DFT results

| formula | space group | theory | electron-phonon coupling strength calculated with r2SCAN for 0.1 added electrons per atom | α²F-weighted log-average phonon energy from r2SCAN with 0.1 excess electrons per atom [meV] | superconducting critical temperature T<sub>c</sub> at an electron doping of 0.1 per atom (anisotropic theory, r2SCAN) [K] | r2SCAN-calculated critical temperature for superconductivity at an electron doping level of 0.1 per atom [K] |
|---|---|---|---|---|---|---|
| orthorhombic TlAuS (thallium gold sulfide) | Pmma | r²SCAN | 0.81 | 4.4 | 2.3 | 2.2 |